Computed values

monoclinic hafnium oxide (space group P21/c), P_O, O site in a shell of 4 Hf, mean radius 2.20 Å, charge states +3 and +2 with net moments of 0 μB and 1 μB respectively, the +2 state being metastable by r2SCAN (remark: it has rearranged away from the named sites; one charge is never the lowest (negative U); from an extrapolated curve; such values missed their lab check) → relaxation energy (charge +2, from the geometry of charge +3) 0.94 eV, Huang Rhys factor (charge +2, from the geometry of charge +3) 30